DFT results

Calculations on an O vacancy near the interface of orthorhombic HfO2(100) on amorphous SiO2 (5.9 Å into the amorphous SiO2 from interface 2, at a site bonded to 2 Si) with HISS (remark: one site in one model; the same calculation in HSE06 missed its lab check) yield an E_t − E_V (+2/0, o-HfO₂) of 2.14 eV.